Simulation summary

1. wurtzite GaN (P63mc), Sb on N's site, net spin 2 μB at charge +2 and 1 μB at charge +1: r²SCAN (remark: the spin is unsure; this method missed its lab check) transition level above valence band (+2/+1) 0.14 eV, transition level below conduction band (+2/+1) 2.23 eV